PdCd3 (space group Pm-3m, #221), +1.5% axial strain in the [001] direction by PET-OMAD-S (machine-learned potential) (remark: without LO-TO splitting) => top zone-centre optical mode 171 1/cm
TaGe (space group R-3m) by rev-vdW-DF2 => density of states within about 0.2 eV of the Fermi energy 0.737 states/eV per atom, Fermi velocity averaged over the Fermi surface 4.916 10⁵ m/s
beryllium telluride (BeTe) (space group Fm-3m, #225) by PET-OMAD-S (machine-learned potential) => Voigt–Reuss–Hill shear modulus 34.46 GPa, E_VRH 87.09 GPa, ΔE relative to the WZ phase 423.3 meV per atom
cobalt(II) chloride (CoCl2), 2D sheet, uniaxially strained by +4% along a shortest lattice vector, transverse dimensions unchanged by r2SCAN => electron affinity 5.46 eV